Computed values

| Formula | Symmetry | Functional | Result |
|---|---|---|---|
| tetragonal tungsten bronze Sr<sub>3</sub>Nb<sub>5</sub>O<sub>15</sub> | - | r2SCAN meta-GGA | states at the Fermi level 0.11 per eV per atom |
| TlGd<sub>2</sub>Cu<sub>3</sub>S<sub>5</sub> | Cmcm, no. 63 | r2SCAN meta-GGA | mean Bader basin volume (Tl) 28.9 Å³; mean Bader basin volume (Gd) 15.9 Å³; mean Bader basin volume (Cu) 13.8 Å³; mean Bader basin volume (S) 24.9 Å³ |
| RbSrRuO<sub>3</sub> | C2/m, no. 12 | r²SCAN shifted to the HSE06 gap | computed onset above band gap 0.09 eV; onset of direct absorption at 10 per μm 3.22 eV; direct absorption at 589 nm 0.00 per μm; efficiency of an ideal solar cell 0.5 μm thick by direct absorption 15.1 % |
| ZrTi<sub>2</sub>In<sub>4</sub> | I4/mmm, no. 139 | r2SCAN meta-GGA | absorption of a small sphere in water (400 to 700 nm) 14 μm²/μm³; absorption of a small sphere in water (700 to 1350 nm) 5.7 μm²/μm³ |
| La<sub>4</sub>Ag<sub>3</sub>Sb<sub>8</sub> | I-42m, no. 121 | r²SCAN+rVV10 | mean Bader basin volume (La) 23.0 Å³; mean Bader basin volume (Ag) 20.9 Å³; mean Bader basin volume (Sb) 32.5 Å³ |
| TlBiTe<sub>2</sub> | R-3m, no. 166 | r²SCAN+rVV10 | electrons per atom (filled shells, Te 5s) 1.8; band centre from the valence band top (filled shells, Te 5s) -10.85 eV; electrons per atom (filled shells, Te 5p) 4.4; band centre from the valence band top (filled shells, Te 5p) -2.29 eV |
| LaNi<sub>4</sub>As<sub>2</sub> | R-3m, no. 166 | r2SCAN meta-GGA | states at the Fermi level 0.59 per eV per atom |
| YbBiCl<sub>6</sub> | C2, no. 5 | r²SCAN+rVV10 | electron density of states mass 19 m_e; effective density of conduction states at 300 K 2.1e+21 per cm³; distance to the next conduction band of its spin 4.09 eV; hole mass 4.4 m_e; hole mass within layers 4.5 m_e; hole density of states mass 7.5 m_e |
| NaBaVO<sub>4</sub> | Cmcm, no. 63 | r²SCAN + SOC | valence spin splitting 0.00 meV; valence spin splitting coefficient α 0.00 eV Å; conduction spin splitting 0.00 meV; conduction spin splitting coefficient α 0.00 eV Å |
| RaN | C2/m, no. 12 | r²SCAN+rVV10 | mean Bader basin volume (Ra) 34.1 Å³; mean Bader basin volume (N) 18.6 Å³ |
| La<sub>2</sub>Pt<sub>2</sub>Ag<sub>3</sub> | C2/m, no. 12 | r2SCAN meta-GGA | colour CIELAB (L*) 72; colour CIELAB (a*) 3; colour CIELAB (b*) 3; colour CIELAB (C*) 4 |
| C<sub>22</sub>H<sub>26</sub>CuF<sub>6</sub>N<sub>6</sub>O<sub>2</sub>Si | P-1, no. 2 | r²SCAN+rVV10 shifted to the HSE06 gap | refractive index at 589 nm (at 42° from a) 1.52; refractive index at 589 nm (at 54° from a) 1.80; refractive index at 589 nm (at 33° from c) 1.92 |